DFT results

Compound; Symmetry; System; Theory; Remark; Hole mass (harmonic mean over directions) [m_e]
NaGaTe₂; I4/mcm, no. 140; lattice fixed to that of NaInTe₂; PBEsol; doubtful: the gap is so narrow that the bands may be inverted; 0.484